Calculations on the Ti adatom on Si-terminated C49 TiSi2(110) (top atoms shifted to the lowest form found in the cut's own cell) with DFT (PBEsol) (remark: not checked against measurements; its lowest form is Si vacancy plus Ti on Si's site plus 2 × Si adatom; a lower form of the defect may exist; uses lower magnetic states in which it wasn't relaxed; another, rearranged cut of this plane is lower; this form of the face wouldn't be stable in equilibrium) yield an effective formation energy E_f,eff at T = 300 °C, referenced to the stoichiometric bulk of 0.21 eV. With DFT (PBEsol), we obtain for an isolated Mo adatom on C11b-phase MoSi2(101) with Si surface termination (ideal surface with the energetically preferred termination) (remark: not checked against measurements; this ideal face wouldn't be stable in equilibrium; may not be converged with the cell's size) an effective formation energy E_f,eff at T = 300 °C, referenced to the stoichiometric bulk of 2.05 eV.